Formula, Case, Method, Remark, Adsorbate–substrate bond distance d(Cl–Ti) [Å], Vertical distance above the highest heavy atom of the adsorbate-free surface [Å]
clean (100) surface of TiN, "Cl atom (bonded to Ti of the surface) of reacted SiMe3Cl (split into C3H9Si (on N and Ti) and Cl (on Ti)), adsorption density 0.86 nm⁻²", r²SCAN+rVV10, other products may be lower, 2.40, 2.4